First-principles data

crystal & space group & functional & mean electron effective mass [m_e] \\
\hline
Ge$_3$Se$_2$Te & P3m1 & rev-vdW-DF2 & 0.37 \\